Simulation summary

H2 adsorbed on amorphous Al$_{2}$O$_{3}$ with 7.2 OH per square nanometre, following O-H* + MoOCl$_{4}$ → O-MoOCl$_{3}$* + HCl (1.11 nm² cell, gas at 10 Pa) was studied in transition-state theory on HSE06-D3(BJ)//r2SCAN+rVV10 (remark: not checked against measurements; one patch of a glass that a learned potential made; the slab has a lower form), where its log10 of the equilibrium fractional coverage by the intact molecule, ignoring reactions (250 °C) equals -8.0.

Trimethylaluminium adsorbed on a full inhibitor layer of aniline (bound by aniline → C6H6N* + ½ H2; 2.0 per nm²), less one molecule per cell, on W(110) (clean surface) (1.48 nm² cell, gas at 10 Pa) was studied in transition-state theory on optB88-vdW//r2SCAN+rVV10 (remark: not checked against measurements; with estimated vibrations), where its log10 of the equilibrium fractional coverage by the intact molecule, ignoring reactions (250 °C) equals 0.0.

Within transition-state theory on optB88-vdW//r2SCAN+rVV10, tetraisopropoxohafnium adsorbed on methylated amorphous SiO2 (a model of SiOCH), with 2.8 Si-CH3 and 1.4 OH per nm² (1.45 nm² cell, gas at 10 Pa) (remark: not checked against measurements; one patch of a glass that a learned potential made; the slab may have a lower form) is found to have a log10 of the equilibrium fractional coverage by the intact molecule, ignoring reactions (250 °C) of -3.1.

Within transition-state theory on HSE06-D3(BJ)//r2SCAN+rVV10, MoO2Cl2 adsorbed on a full inhibitor layer of dichlorodimethylsilane (bound by SiMe2Cl2 + H* → SiC2H6Cl* + HCl; 2.6 per nm²), less one molecule per cell, on amorphous Si3N4 with 4.3 NH2 and 4.3 NH per nm² (1.16 nm² cell, gas at 10 Pa) (remark: not checked against measurements; one patch of a glass that a learned potential made; the slab has a lower form; with estimated vibrations) is found to have a log10 of the equilibrium fractional coverage by the intact molecule, ignoring reactions (400 °C) of -3.2.

Within transition-state theory on ωB97M-V//r2SCAN+rVV10, tetrakis(tert-butoxo)hafnium adsorbed on non-crystalline TiO$_{2}$ with 4.1 surface OH groups per square nanometer (1.46 nm² cell, gas at 10 Pa) (remark: not checked against measurements; crowded by its periodic images; one patch of a glass that a learned potential made) is found to have a log10 of the equilibrium fractional coverage by the intact molecule, ignoring reactions (250 °C) of 0.0.

(tert-butylimido)tris(dimethylamido)tantalum adsorbed on bare Ru(0001) (1.01 nm² cell, gas at 10 Pa) was studied in transition-state theory on r2SCAN+rVV10 (remark: crowded by its periodic images), where its log10 of the equilibrium fractional coverage by the intact molecule, ignoring reactions (250 °C) equals 0.0.

Within transition-state theory on rev-vdW-DF2//r2SCAN+rVV10, tetrakis(dimethylamido)zirconium adsorbed on a full inhibitor layer of acetylacetone (enol) (bound by Hacac → C5H7O2* + ½ H2; 3.4 per nm²), less one molecule per cell, on pristine (100) surface of TiN (1.78 nm² cell, gas at 10 Pa) (remark: not checked against measurements; with estimated vibrations) is found to have a log10 of the equilibrium fractional coverage by the intact molecule, ignoring reactions (250 °C) of -11.3.

Tetrakis(dimethylamido)hafnium adsorbed on a full inhibitor layer of 2,2,6,6-tetramethyl-3,5-heptanedione (enol) (bound by Hthd + OH* → C11H19O2* + H2O; 1.7 per nm²) on non-crystalline HfO$_{2}$ with 6.7 surface OH groups per square nanometer (1.19 nm² cell, gas at 10 Pa) was studied in transition-state theory on r2SCAN+rVV10 (remark: not checked against measurements; one patch of a glass that a learned potential made; with estimated vibrations), where its log10 of the equilibrium fractional coverage by the intact molecule, ignoring reactions (250 °C) equals -9.8.

Tricarbonyl(1,3-cyclohexadiene)ruthenium adsorbed on Mo(110) (clean surface) (1.12 nm² cell, gas at 10 Pa) was studied in transition-state theory on rev-vdW-DF2//r2SCAN+rVV10 (remark: this method missed its lab check on desorption), where its log10 of the equilibrium fractional coverage by the intact molecule, ignoring reactions (250 °C) equals 0.0.